GeTcO4 in I41md / HSE06 hybrid DFT / largest atomic moment: 1.68 μB / magnetisation: 0.00 T / lead of parallel spins over the best other order: -100 meV per magnetic atom
hexagonal AlFeMn in P6₃/mmc / r2SCAN meta-GGA / largest atomic moment: 3.48 μB / magnetisation: 1.73 T / size of the spin polarisation at Fermi level: 41 % / lead of parallel spins over the best other order: 27 meV per magnetic atom
monoclinic Mn₂CrTaHfSiH₃ in Cm / r2SCAN meta-GGA / largest atomic moment: 2.09 μB / magnetisation: 0.00 T / size of the spin polarisation at Fermi level: 0.00 %
orthorhombic GaCuTi₆ in Pmna / r2SCAN meta-GGA (remark: the magnetic order is undecided) / largest atomic moment: 0.34 μB / magnetisation: 0.00 T / size of the spin polarisation at Fermi level: 0.00 % / lead of parallel spins over the best other order: -2 meV per magnetic atom
monoclinic OsAlO₄ in C2/m / r2SCAN meta-GGA / largest atomic moment: 0.84 μB / magnetisation: 0.00 T / lead of parallel spins over the best other order: -98.6 meV per magnetic atom
tetragonal Al₂Be₃Rh₄Co₂ in I4/mmm / r2SCAN meta-GGA (remark: the magnetic order is undecided) / largest atomic moment: 1.95 μB / magnetisation: 0.00 T / size of the spin polarisation at Fermi level: 0.00 % / lead of parallel spins over the best other order: -2.8 meV per magnetic atom
Mn2CoZn in Fm-3m / r2SCAN meta-GGA / largest atomic moment: 3.52 μB / magnetisation: 1.93 T / size of the spin polarisation at Fermi level: 12 % / lead of parallel spins over the best other order: 72 meV per magnetic atom
trigonal VScCoS₄ in P3 / r²SCAN+rVV10 (remark: the magnetic order is undecided) / largest atomic moment: 2.15 μB / magnetisation: 0.18 T / lead of parallel spins over the best other order: -89 meV per magnetic atom
triclinic InCoTeO₅ in P1 / r²SCAN+U+rVV10 / largest atomic moment: 2.59 μB / magnetisation: 0.00 T / lead of parallel spins over the best other order: -12 meV per magnetic atom
V6NiSn in Pm-3 / r2SCAN meta-GGA / largest atomic moment: 0.46 μB / magnetisation: 0.40 T / size of the spin polarisation at Fermi level: 21 % / lead of parallel spins over the best other order: 8 meV per magnetic atom
orthorhombic Zr₃DyN₂ in Pmma / r2SCAN meta-GGA (remark: 4f moments left out; the magnetic order is undecided) / largest atomic moment: 0.26 μB / magnetisation: 0.03 T / size of the spin polarisation at Fermi level: 2 %
hexagonal Al₄MnC₄ in P6₃/mmc / r2SCAN meta-GGA / largest atomic moment: 2.16 μB / magnetisation: 0.00 T / size of the spin polarisation at Fermi level: 0.00 % / lead of parallel spins over the best other order: -84 meV per magnetic atom
orthorhombic CrBrCl₂ in Cmcm / r2SCAN meta-GGA / largest atomic moment: 2.67 μB / magnetisation: 0.00 T / lead of parallel spins over the best other order: -58 meV per magnetic atom
Ag2FeO4 in Fddd / r2SCAN meta-GGA / largest atomic moment: 1.22 μB / magnetisation: 0.00 T / lead of parallel spins over the best other order: -25 meV per magnetic atom
trigonal CrMg₅As₄ in P-3m1 / r²SCAN+rVV10 (remark: the magnetic order is undecided) / largest atomic moment: 3.55 μB / magnetisation: 0.23 T / size of the spin polarisation at Fermi level: 100 % / lead of parallel spins over the best other order: 0.0 meV per magnetic atom
orthorhombic GaCrVN in Pnma / r2SCAN meta-GGA / largest atomic moment: 2.26 μB / magnetisation: 0.00 T / size of the spin polarisation at Fermi level: 0.00 % / lead of parallel spins over the best other order: -59 meV per magnetic atom
tetragonal ZnAg₂Tc in P4/nmm / r2SCAN meta-GGA (remark: the magnetic order is undecided) / largest atomic moment: 1.31 μB / magnetisation: 0.00 T / size of the spin polarisation at Fermi level: 0.00 % / lead of parallel spins over the best other order: -4 meV per magnetic atom
tetragonal Cu₂Ag₂O₃ in I4₁/amd / r²SCAN+U / largest atomic moment: 0.63 μB / magnetisation: 0.00 T / lead of parallel spins over the best other order: -27 meV per magnetic atom
triclinic WCu₁₁Y₁₂O₂₈ in P1 / r²SCAN+U (remark: the magnetic order is undecided) / largest atomic moment: 0.67 μB / magnetisation: 0.02 T / lead of parallel spins over the best other order: -30 meV per magnetic atom
MgMnTa2Se6 in P21/m / r²SCAN+rVV10 / largest atomic moment: 4.28 μB / magnetisation: 0.00 T / size of the spin polarisation at Fermi level: 0.00 % / lead of parallel spins over the best other order: -99 meV per magnetic atom
AgMoPO4F2 in P-1 / r²SCAN+rVV10 / largest atomic moment: 1.08 μB / lead of parallel spins over the best other order: -12 meV per magnetic atom
tetragonal IrCo₂Mn in P4/mmm / r2SCAN meta-GGA / largest atomic moment: 3.58 μB / magnetisation: 1.40 T / size of the spin polarisation at Fermi level: 39 % / lead of parallel spins over the best other order: -47 meV per magnetic atom
triclinic BiAlMnSc₂ in P1 / r²SCAN+rVV10 / largest atomic moment: 3.66 μB / magnetisation: 0.00 T / size of the spin polarisation at Fermi level: 0.00 % / lead of parallel spins over the best other order: -67 meV per magnetic atom
orthorhombic GaPt₄Fe₇ in Pmmm / r2SCAN meta-GGA / largest atomic moment: 3.19 μB / magnetisation: 1.59 T / size of the spin polarisation at Fermi level: 64 % / lead of parallel spins over the best other order: 7 meV per magnetic atom